Formula; Symmetry; Functional; Result
Mg14CoVO16; P4/mmm; r²SCAN+U; "root-mean-square displacement of Mg along one axis at 0 K 0.047 Å; root-mean-square displacement of Co along one axis at 0 K 0.038 Å; root-mean-square displacement of V along one axis at 0 K 0.036 Å; root-mean-square displacement of O along one axis at 0 K 0.051 Å"
I-Cu2WSe4; -; r²SCAN+rVV10; "root-mean-square displacement of Cu along one axis at 0 K 0.049 Å; root-mean-square displacement of W along one axis at 0 K 0.031 Å; root-mean-square displacement of Se along one axis at 0 K 0.045 Å"
Y3Fe2Al3O12; Ia-3d; r²SCAN+U; "root-mean-square displacement of Y along one axis at 0 K 0.035 Å; root-mean-square displacement of Fe along one axis at 0 K 0.038 Å; root-mean-square displacement of Al along one axis at 0 K 0.042 Å; root-mean-square displacement of O along one axis at 0 K 0.052 Å"
FeVAsO6; P42nm; r²SCAN+U; "root-mean-square displacement of Fe along one axis at 0 K 0.038 Å; root-mean-square displacement of V along one axis at 0 K 0.037 Å; root-mean-square displacement of As along one axis at 0 K 0.032 Å; root-mean-square displacement of O along one axis at 0 K 0.051 Å"
BaSrZnP2; Cmc21; r²SCAN+rVV10; "root-mean-square displacement of Ba along one axis at 0 K 0.041 Å; root-mean-square displacement of Sr along one axis at 0 K 0.042 Å; root-mean-square displacement of Zn along one axis at 0 K 0.050 Å; root-mean-square displacement of P along one axis at 0 K 0.052 Å"
MgBeO2; Pna21; r2SCAN meta-GGA; "root-mean-square displacement of Mg along one axis at 0 K 0.050 Å; root-mean-square displacement of Be along one axis at 0 K 0.058 Å; root-mean-square displacement of O along one axis at 0 K 0.051 Å"
Gd6IrO12; R-3; r2SCAN meta-GGA; "root-mean-square displacement of Gd along one axis at 0 K 0.031 Å; root-mean-square displacement of Ir along one axis at 0 K 0.026 Å; root-mean-square displacement of O along one axis at 0 K 0.056 Å"
MnGeS3; P21/c; r²SCAN+rVV10; "root-mean-square displacement of Mn along one axis at 0 K 0.053 Å; root-mean-square displacement of Ge along one axis at 0 K 0.044 Å; root-mean-square displacement of S along one axis at 0 K 0.057 Å"
CaRuO3; Cmcm; r2SCAN meta-GGA; "root-mean-square displacement of Ca along one axis at 0 K 0.046 Å; root-mean-square displacement of Ru along one axis at 0 K 0.029 Å; root-mean-square displacement of O along one axis at 0 K 0.053 Å"
MgFe(SeO4)2; I-4m2; r²SCAN+U; "root-mean-square displacement of Mg along one axis at 0 K 0.061 Å; root-mean-square displacement of Fe along one axis at 0 K 0.046 Å; root-mean-square displacement of Se along one axis at 0 K 0.036 Å; root-mean-square displacement of O along one axis at 0 K 0.065 Å"
Ba2CaB6O12; R-3; r2SCAN meta-GGA; "root-mean-square displacement of Ba along one axis at 0 K 0.039 Å; root-mean-square displacement of Ca along one axis at 0 K 0.048 Å; root-mean-square displacement of B along one axis at 0 K 0.056 Å; root-mean-square displacement of O along one axis at 0 K 0.063 Å"
MgCdTe2; P-4m2; r²SCAN+rVV10; "root-mean-square displacement of Mg along one axis at 0 K 0.064 Å; root-mean-square displacement of Cd along one axis at 0 K 0.049 Å; root-mean-square displacement of Te along one axis at 0 K 0.044 Å"
La4N2Se2S; C2/m; r2SCAN meta-GGA; "root-mean-square displacement of La along one axis at 0 K 0.036 Å; root-mean-square displacement of N along one axis at 0 K 0.059 Å; root-mean-square displacement of Se along one axis at 0 K 0.047 Å; root-mean-square displacement of S along one axis at 0 K 0.052 Å"
monoclinic Na3YCl6; -; r²SCAN+rVV10; "root-mean-square displacement of Na along one axis at 0 K 0.082 Å; root-mean-square displacement of Y along one axis at 0 K 0.045 Å; root-mean-square displacement of Cl along one axis at 0 K 0.068 Å"
Zn3Sn2O7; Cmc21; r2SCAN meta-GGA; "root-mean-square displacement of Zn along one axis at 0 K 0.043 Å; root-mean-square displacement of Sn along one axis at 0 K 0.030 Å; root-mean-square displacement of O along one axis at 0 K 0.055 Å"
Y2CdGe2; P4/mbm; r2SCAN meta-GGA; "root-mean-square displacement of Y along one axis at 0 K 0.038 Å; root-mean-square displacement of Cd along one axis at 0 K 0.045 Å; root-mean-square displacement of Ge along one axis at 0 K 0.041 Å"
Sr2In2O5; C2/m; r2SCAN meta-GGA; "root-mean-square displacement of Sr along one axis at 0 K 0.039 Å; root-mean-square displacement of In along one axis at 0 K 0.033 Å; root-mean-square displacement of O along one axis at 0 K 0.058 Å"
orthorhombic MnAl6; -; r2SCAN meta-GGA; "root-mean-square displacement of Mn along one axis at 0 K 0.038 Å; root-mean-square displacement of Al along one axis at 0 K 0.055 Å"
LiCoAsO4; Pnma; r²SCAN+U; "root-mean-square displacement of Li along one axis at 0 K 0.097 Å; root-mean-square displacement of Co along one axis at 0 K 0.041 Å; root-mean-square displacement of As along one axis at 0 K 0.035 Å; root-mean-square displacement of O along one axis at 0 K 0.058 Å"
La2ZnNiO6; R-3; r²SCAN+U; "root-mean-square displacement of La along one axis at 0 K 0.034 Å; root-mean-square displacement of Zn along one axis at 0 K 0.038 Å; root-mean-square displacement of Ni along one axis at 0 K 0.032 Å; root-mean-square displacement of O along one axis at 0 K 0.059 Å"
Cs2Ba2US6; C2/m; r²SCAN+rVV10; "root-mean-square displacement of Cs along one axis at 0 K 0.051 Å; root-mean-square displacement of Ba along one axis at 0 K 0.043 Å; root-mean-square displacement of U along one axis at 0 K 0.031 Å; root-mean-square displacement of S along one axis at 0 K 0.057 Å"
vacancy-ordered double perovskite Cs2TeCl6; Fm-3m; r²SCAN+rVV10; "root-mean-square displacement of Cs along one axis at 0 K 0.051 Å; root-mean-square displacement of Te along one axis at 0 K 0.041 Å; root-mean-square displacement of Cl along one axis at 0 K 0.067 Å"
Cs2UO4; I4/mmm; r2SCAN meta-GGA; "root-mean-square displacement of Cs along one axis at 0 K 0.044 Å; root-mean-square displacement of U along one axis at 0 K 0.027 Å; root-mean-square displacement of O along one axis at 0 K 0.066 Å"
Ca2Mn3O8; C2/m; r²SCAN+U; "root-mean-square displacement of Ca along one axis at 0 K 0.045 Å; root-mean-square displacement of Mn along one axis at 0 K 0.035 Å; root-mean-square displacement of O along one axis at 0 K 0.052 Å"
CrPTeS3; C2/m; r²SCAN+rVV10; "root-mean-square displacement of Cr along one axis at 0 K 0.045 Å; root-mean-square displacement of P along one axis at 0 K 0.049 Å; root-mean-square displacement of Te along one axis at 0 K 0.039 Å; root-mean-square displacement of S along one axis at 0 K 0.057 Å"
cadmium thiogallate (CdGa2S4); -; r2SCAN meta-GGA; "root-mean-square displacement of Cd along one axis at 0 K 0.045 Å; root-mean-square displacement of Ga along one axis at 0 K 0.044 Å; root-mean-square displacement of S along one axis at 0 K 0.053 Å"
Sr2AlRuO6; Fm-3m; r2SCAN meta-GGA; "root-mean-square displacement of Sr along one axis at 0 K 0.039 Å; root-mean-square displacement of Al along one axis at 0 K 0.043 Å; root-mean-square displacement of Ru along one axis at 0 K 0.028 Å; root-mean-square displacement of O along one axis at 0 K 0.057 Å"
Mg2SnO4; Pbam; r2SCAN meta-GGA; "root-mean-square displacement of Mg along one axis at 0 K 0.051 Å; root-mean-square displacement of Sn along one axis at 0 K 0.029 Å; root-mean-square displacement of O along one axis at 0 K 0.053 Å"
Bi4O7; P-1; r2SCAN meta-GGA; "root-mean-square displacement of Bi along one axis at 0 K 0.032 Å; root-mean-square displacement of O along one axis at 0 K 0.064 Å"
Tb2Pd2Pb; P4/mbm; r2SCAN meta-GGA; "root-mean-square displacement of Tb along one axis at 0 K 0.037 Å; root-mean-square displacement of Pd along one axis at 0 K 0.043 Å; root-mean-square displacement of Pb along one axis at 0 K 0.036 Å"
MgCN2; I-42d; r2SCAN meta-GGA; "root-mean-square displacement of Mg along one axis at 0 K 0.058 Å; root-mean-square displacement of C along one axis at 0 K 0.062 Å; root-mean-square displacement of N along one axis at 0 K 0.069 Å"
half-Heusler HfPdSn; F-43m; r2SCAN meta-GGA; "root-mean-square displacement of Hf along one axis at 0 K 0.030 Å; root-mean-square displacement of Pd along one axis at 0 K 0.034 Å; root-mean-square displacement of Sn along one axis at 0 K 0.033 Å"